the gas-phase reaction e + CrO₂Br → CrO₂ + Br⁺ + 2e was studied in ωB97M-V//ωB97X-D3(BJ) (remark: not checked against measurements), where its 0 K thermochemical limit for the reaction equals 14.47 eV.
Rh₂Si (space group Pnma) was studied in r2SCAN+SOC + Boltzmann transport (remark: the same calculation in r2SCAN missed its lab check; the mean free path is too short for Boltzmann transport to be reliable), where its a-axis electron mean free path at 295 K, ρλ/ρ_ph equals 2.45 nm, its phonon-limited electron mean free path at 295 K along the b axis, calculated as ρλ divided by the phonon-limited resistivity equals 2.33 nm, its phonon-limited electron mean free path at 295 K along the c axis, calculated as ρλ divided by the phonon-limited resistivity equals 2.44 nm, its current-weighted average electronic mean free path in the a direction at 295 K equals 2.93 nm, its electron mean free path along [010], weighted by contribution to the current, at 295 K equals 2.88 nm and its current-weighted electron MFP along c at 295 K equals 2.85 nm.
A Zn atom (with a share of the trapped electrons; neighbours O at 1.99, 2.03 and 2.12 Å; nearest metal Ga at 2.46 Å; 4.63 Å from the defect) at interstitial H (charge -1; as a hydroxyl; nearest metals In at 2.6 Å, In at 2.6 Å, Ga at 2.7 Å, Ga at 2.8 Å and In at 2.8 Å) in low-density non-crystalline InGaZnO₄ (mass density 5.24 g/cm³) was studied in r²SCAN (remark: not checked against measurements; a learned potential made the glass; metals trap two of the electrons, and in HSE06 such forms are almost never as stable as charge +1; without the cell's charged background, about 0.2 eV higher per unit of positive charge; with the core hole its sign may differ), where its initial-state Zn 1s core-level binding energy shift relative to the Zn average in the defect-free film equals 0.52 eV and its Zn 1s binding energy shift in the initial-state approximation, relative to the same atom without the defect equals 0.24 eV.
Within HSE06 on r2SCAN+rVV10 geometries, the 180° polarization domain wall on the (100) plane of orthorhombic ZrO₂ (space group No. 29, Pca2_1) (with the tetragonal pattern kept and the polar layers in register, strained across the polar axis by 0% along a and +3% along b) (remark: not checked against measurements) is found to have a domain wall energy density of 112.4 mJ/m² and an E_m of the whole wall for one step, with O retained in its cation tetrahedron of 89.9 mJ/m².
Within rev-vdW-DF2//r2SCAN+rVV10, a full inhibitor layer of acetylacetone (enol) (bound by Hacac + OH* → C5H7O2* + H2O) on OH-terminated amorphous Al₂O₃ (7.2 OH nm⁻²) (1.11 nm² cell, 3.6 molecules per nm²) (remark: r2SCAN+rVV10 missed its lab check on layers' densities and losses; one patch of a glass that a learned potential made; the slab has a lower form) is found to have a layer-averaged reaction energy per molecule of -0.20 eV and a reaction energy for reinstating the most weakly bound molecule in the layer of 0.20 eV.
Within r2SCAN on HSE06 geometries, the Fe-Al pair (Feᵢ–Al_Si) in silicon (charge 0, spin 3/2, about Cs symmetry, nucleus: Si with 4 Si at 2.32 to 2.35 Å, 4.82 Å from the atom with the most spin) (remark: the isotropic part lacks core polarization) is found to have an isotropic part of the ²⁹Si hyperfine tensor of -10.2 MHz and a b(²⁹Si) (A∥ = a + 2b) of -1.89 MHz.
Within PBEsol, NaCl-type GaN with 16.7% Zn and 8.33% Nb substitution on the cation sublattice (stress-free, one quasi-random Ga36Zn8Nb4N48 cell) (remark: the same calculation in HSE06 missed its lab check) is found to have a computed electronic band gap (counting any defect levels) of 1.0 eV.
Within scalar-relativistic ωB97M-V, the Cu–Hf pair (neutral atoms, isolated) (lowest electronic state found, relative to the separate atoms) (remark: not checked against measurements) is found to have an interatomic potential at 0.35 Å of 7437.5 eV, an interatomic potential at 0.4 Å of 4998.3 eV, an interatomic potential at 0.45 Å of 3477.4 eV, an interatomic potential at 0.5 Å of 2487.6 eV, an interatomic potential at 0.6 Å of 1331.0 eV and an interatomic potential at 0.7 Å of 721.4 eV.
Within HISS, Os on Si's site in α-quartz SiO2 (space group P3221) (net spin 0 μB at charge 0 and 1 μB at charge -1, in a metastable form at charge -1) (remark: the spin is unsure; a lower electronic state was found; this method missed its lab check) is found to have an acceptor ionization energy (0/−) of 5.84 eV and a charge-state transition level (0/−) under the CBM of 3.14 eV.
a metallic rhodium(4 6 5) slab (space group Fm3̄m) (unreconstructed, vicinal to (111)) was studied in LDA on rescaled PBEsol geometries (remark: not checked against measurements), where its workfunction equals 5.3 eV. When Rh (fcc, Fm-3m) is measured, the work function is 4.98 eV (298 K).
Fe incorporated on the C sublattice (Fe_C) in 3C-silicon carbide (charge +2, 2 unpaired electrons, Fe relaxed off the site, like an interstitial beside a vacancy, no free-carrier scattering, 1e20 defects/cm³) was studied in HSE06 (partly with r2SCAN force constants) + T-matrix and Boltzmann transport (remark: the same calculation in r2SCAN missed its lab check on dopants that give free carriers; the defect's scattering is probably a little low; leaves out scattering by the defect's spin or reorientation; may not be converged in the phonon mesh; from a small supercell, whose images affect the defect strongly), where its κ_ph at T = 200 K equals 280 W/mK, its κ_ph at T = 400 K equals 158 W/mK and its κ_ph at T = 600 K equals 115 W/mK.
Within r²SCAN, As on Ga's site at the I1 stacking fault on (0001) in gallium(III) nitride (space group P6₃mc) (charge 0) (remark: not checked against measurements) is found to have a ΔE_seg (site adjacent to the fault plane, nearest position, negative = segregation favored) of -0.072 eV and a Δγ per 1% of sites (dilute random solution estimate) of -0.8 mJ/m².
Within ωB97M-V//r2SCAN+rVV10, NH₃ adsorbed on a bare InP(110) slab (coverage 0.68 per nm², intact) (remark: the same calculation in r2SCAN+rVV10 missed its lab check) is found to have an E_ads (negative for stable adsorption) of -1.26 eV.
the (CH₃)₂NNH₂* + O* → CH₃N(CH₂)NH₂* + OH* step on the (0001) surface of Ru was studied in optB88-vdW//rev-vdW-DF2 (remark: not checked against measurements), where its reaction energy relative to isolated adsorbed species, without coadsorbate interactions equals 0.31 eV.
Within r²SCAN, an O atom (bonded to 2 In and 2 Zn; 3.03 Å from the defect) at an O vacancy holding one H (charge +1; as H on metal; the missing O was bonded to 1 In, 1 Ga and 2 Zn; nearest metals Zn at 1.9 Å, Zn at 2.0 Å, Ga at 2.9 Å, Ga at 3.0 Å and In at 3.7 Å) in amorphous 4:2:3 indium-gallium-zinc oxide (remark: such values missed their lab check; a learned potential made the glass; includes a lasting rearrangement of the glass) is found to have a ¹⁷O quadrupole coupling constant (C_Q) of 2.71 MHz and a η_Q of 0.56.
Mg incorporated on the Al sublattice (Mg_Al) in scandium trialuminide (space group Pm3̄m) (rich limits set by the pure elements or spontaneous vacancies, ignoring other compounds) was studied in RPBE on r2SCAN geometries (remark: not checked against measurements), where its defect formation energy of dissolved Mg, Al-rich chemical potentials, bulk Mg reference equals 0.45 eV and its defect formation energy of dissolved Mg, Sc-rich chemical potentials, bulk Mg reference equals -0.13 eV.
substitutional yttrium on an titanium site in a-Ti₄₂C₁₇N₄₁ (mean over sites) was studied in PBEsol on r2SCAN geometries (remark: not checked against measurements; a learned potential made the glass; some hops end in hardly any well; sites were chosen for an easy hop of the host's atom), where its vacancy-mediated migration barrier into an adjacent Ti vacancy equals 0.63 eV.
initially bare TiN(100), after adsorbing 1.4 Br per nm² (0.71 nm² cell) was studied in RPBE//r2SCAN+rVV10, where its work function Φ equals 4.20 eV and its change in work function from the unmodified surface equals 1.57 eV.
Se on As's site at the coherent twin boundary on (111) in boron arsenide (space group F4̄3m) (a rotation twin, charge +1, relative to its site in the bulk on the polar fault's lower-energy side) was studied in PBEsol on rescaled r2SCAN geometries (VASP) (remark: not checked against measurements; uncertain by about 0.005 eV from the potential step across the fault), where its site energy at 1.1 Å from the fault center toward the cation face (hexagonal stacking) equals 0.021 eV, its relative energy of the site in a cubic-stacked layer 1.7 Å from the fault centre towards the anion-terminated face equals 0.001 eV and its relative energy of the site in a cubic-stacked layer 4.5 Å from the fault centre towards the anion-terminated face equals -0.004 eV.
Within LC-ωPBE-D3(BJ)/SMD//B3LYP-D4, the aqueous cleavage of the Si-O bond of Si(C2H5)(OH)2-OSiH3 (a cluster model of a low-k film or a silane's monolayer) by HF with H3O⁺ (3 further explicit waters, etchant at 1 mol/L, its parts already together, associative path) (remark: this method missed its lab check; the change with temperature is unreliable) is found to have a per-bond log10 TST rate (rate in s⁻¹) for 1 M preassociated etchant at T = 80 °C of 1.2.
Ge–Ge bond cleavage in the SiGe cluster model Ge(GeH₃)(SiH₃)(OH)-GeH₃ by F⁻ in aqueous solution (3 further explicit waters, etchant at 1 mol/L, direct path with no adduct) was studied in r2SCAN-D4/SMD//B3LYP-D4 (remark: this method missed its lab check), where its free energy of the pre-reaction complex with respect to the isolated reactants at 25 °C equals 21.7 kJ/mol, its intermediate free energy referenced to the free reactants (bond broken, entering group bonded to the centre, 25 °C) equals 111.3 kJ/mol, its Gibbs energy ΔG of transition state 2 (transfer of hydrogen) relative to the infinitely separated reactants at 25 °C equals 114.6 kJ/mol and its Gibbs energy ΔG of the post-reactive complex relative to the reactants at infinite separation (25 °C) equals 50.1 kJ/mol.
gaseous PtCp(OH) (name: (cyclopentadienyl)(hydroxo)platinum) was studied in PBE0-D3(BJ)//ωB97X-D3(BJ) (remark: not checked against measurements), where its first vertical ionization energy equals 7.98 eV, its adiabatic ionisation energy equals 7.28 eV, its vertical electron affinity EA_v equals 0.91 eV, its adiabatic electron affinity EA_ad (anion undergoes rearrangement) equals 1.61 eV and its vertical detachment energy of the isomerized anion equals 2.26 eV.
Within RPBE//rev-vdW-DF2, Si(CH₃)₂(OC(CH₃)(CHC(CH₃)(O)))* → Si(CH₃)(OC(CH₃)(CHC(CH₃)(O)))* + CH₃* on the Ni(111) surface (remark: not checked against measurements) is found to have a reaction energy relative to isolated adsorbed species, without coadsorbate interactions of 0.02 eV.
Within transition-state theory on r2SCAN+rVV10, one Ne atom in glassy HfSiO₄ (at one cell's bottleneck, in a ring of 3 Hf, 2 Si and 5 O atoms, centred 2.01 Å from the nearest atom of the undisturbed glass, closest contact Ne to O 2.39 Å) (remark: not checked against measurements; a learned potential made the glass; uncertain by an order of magnitude or more; a real film may be far more permeable) is found to have a cell-specific log10 permeability (mol/(m s Pa), dilute gas, T = 25 °C) of -27.0, a cell-specific log10 permeability (mol/(m s Pa), dilute gas, T = 200 °C) of -22.2, a cell-specific log10 permeability (mol/(m s Pa), dilute gas, T = 400 °C) of -19.7 and a cell-specific log10 permeability (mol/(m s Pa), dilute gas, T = 900 °C) of -17.2.